Computed values

rev-vdW-DF2 predicts that Rh(cod)Cp adsorbed on Rh(111) precovered with 7.6 O per nm² (1.57 nm² cell, cod: 1,5-cyclooctadiene) (remark: the search may have missed a lower arrangement of the layer) has a shortest bond from adsorbate C to surface Rh of 2.18 Å, a longest Rh-C bond length within the adsorbate of 2.33 Å and a longest C-C bond length within the adsorbate of 1.54 Å.